cubic diamond (C), native carbon interstitial (C_i), total magnetic moment 1 μB for q = -1 and 0 μB for q = -2, metastable configuration at q = -1 / r2SCAN + one-dimensional multiphonon theory with HSE06 coupling (remark: one charge would lose its carrier to a band; other routes probably dominate; such values missed their lab check badly, and real capture can be far faster) / direct multiphonon capture cross-section at 300 K (electron capture at charge -1) 1.4e-20 cm²
zincite (ZnO), carbon substitutional on oxygen (CO), M_tot = 2 μ_B at q = 0, M_tot = 1 μ_B at q = -1 / r2SCAN + one-dimensional multiphonon theory with HSE06 coupling (remark: the carrier changes its orbital on the way; one charge would lose its carrier to a band; from an extrapolated curve; other routes probably dominate; such values missed their lab check badly, and real capture can be far faster) / direct multiphonon capture cross-section at 300 K (hole capture at charge -1) 1.6e-16 cm²
zinc-blende BAs, iron substitutional on boron (FeB), M_tot = 5 μ_B at q = 0, M_tot = 4 μ_B at q = -1 / r2SCAN + one-dimensional multiphonon theory with HSE06 coupling (remark: the spin is unsure; other routes probably dominate; depends on where the coupling is taken; such values missed their lab check badly, and real capture can be far faster) / direct multiphonon capture cross-section at 300 K (hole capture at charge -1) 7.4e-24 cm²
GaSb-I, antimony-on-gallium antisite (SbGa), M_tot = 0 μ_B at q = +2, M_tot = 1 μ_B at q = +1 / DD-r2SCAN + one-dimensional multiphonon theory with HSE06 coupling (remark: other routes probably dominate; depends on where the coupling is taken; such values missed their lab check badly, and real capture can be far faster) / direct multiphonon capture cross-section at 300 K (hole capture at charge +1) 9.9e-19 cm²
beta-SiC, rhodium substitutional on silicon (RhSi), M_tot = 0 μ_B at q = +1, M_tot = 1 μ_B at q = 0 / HSE06 + one-dimensional multiphonon theory (remark: other routes probably dominate; such values missed their lab check badly, and real capture can be far faster) / direct multiphonon capture cross-section at 300 K (hole capture at charge 0) 3.4e-23 cm² / direct multiphonon capture cross-section at 150 K (hole capture at charge 0) 2.4e-23 cm² / direct multiphonon capture cross-section at 450 K (hole capture at charge 0) 8.5e-23 cm² / direct multiphonon capture coefficient at 300 K (hole capture at charge 0) 3e-16 cm³/s / activation energy of the capture cross-section near 300 K (hole capture at charge 0) 0.04 eV
rutile (TiO2), vanadium substitutional on titanium, M_tot = 0 μ_B at q = +1, M_tot = 1 μ_B at q = 0 / r2SCAN + one-dimensional multiphonon theory with HSE06 coupling (remark: depends on the cell's size; the host also self-traps holes; other routes probably dominate; depends on where the coupling is taken; such values missed their lab check badly, and real capture can be far faster) / direct multiphonon capture cross-section at 300 K (hole capture at charge 0) 5.9e-17 cm²
β-Ga2O3 [C2/m], strontium substitutional on gallium (SrGa), 6-coordinate Ga site, mean Ga–O bond length 2.00 Å, spin-only moments 1 μB (charge 0) and 0 μB (charge -1) / r2SCAN + one-dimensional multiphonon theory with HSE06 coupling (remark: the same atoms are lower as another defect; the host also self-traps holes; from an extrapolated curve; near or past the s-wave limit, so it only shows fast capture; such values missed their lab check badly, and real capture can be far faster) / direct multiphonon capture cross-section at 300 K (hole capture at charge -1) 2.6e-14 cm²
monoclinic ZrO2 [P21/c], Sr on Zr's site, net spin 0 μB at charge 0 and 1 μB at charge -1, in a metastable form at charge 0 / r2SCAN + one-dimensional multiphonon theory with HSE06 coupling (remark: one charge is never the lowest (negative U); the host also self-traps holes; other routes probably dominate; such values missed their lab check badly, and real capture can be far faster) / direct multiphonon capture cross-section at 300 K (hole capture at charge -1) 2.5e-21 cm²
diamond-cubic Ge [Fd-3m], indium–indium defect pair (InGe–InGe), M_tot = 0 μ_B at q = 0, M_tot = 1 μ_B at q = -1 / r2SCAN + one-dimensional multiphonon theory with HSE06 coupling (remark: the pair isn't bound at some charges; from an extrapolated curve; other routes probably dominate; such values missed their lab check badly, and real capture can be far faster) / direct multiphonon capture cross-section at 300 K (hole capture at charge -1) 3e-16 cm²
baddeleyite-type HfO2, titanium–nitrogen defect pair (Ti_Hf–N_i), total magnetic moment 0 μB for q = +3 and 1 μB for q = +2, metastable configuration at q = +3 / HISS + one-dimensional multiphonon theory with HSE06 coupling (remark: the host also self-traps holes; the repulsion is overstated; such values missed their lab check badly, and real capture can be far faster) / direct multiphonon capture cross-section at 300 K (hole capture at charge +2) 7e-21 cm²
wurtzite GaN [P6_3mc], fluorine–hydrogen defect pair (F_i–H_i), total magnetic moment 1 μB for q = +1 and 0 μB for q = 0, metastable configuration at q = 0 / DD-r2SCAN + one-dimensional multiphonon theory with HSE06 coupling (remark: the same atoms are lower as another defect; other routes probably dominate; such values missed their lab check badly, and real capture can be far faster) / direct multiphonon capture cross-section at 300 K (electron capture at charge +1) 1.4e-19 cm²
hexagonal La2O3, germanium substitutional on lanthanum (GeLa), M_tot = 0 μ_B at q = +1, M_tot = 1 μ_B at q = 0 / HSE06 + one-dimensional multiphonon theory (remark: one charge is never the lowest (negative U); the host also self-traps holes; such values missed their lab check badly, and real capture can be far faster) / direct multiphonon capture cross-section at 300 K (hole capture at charge 0) 1.6e-22 cm² / direct multiphonon capture cross-section at 150 K (hole capture at charge 0) 1.9e-24 cm² / direct multiphonon capture cross-section at 450 K (hole capture at charge 0) 6e-21 cm² / direct multiphonon capture coefficient at 300 K (hole capture at charge 0) 1.2e-15 cm³/s / activation energy of the capture cross-section near 300 K (hole capture at charge 0) 0.22 eV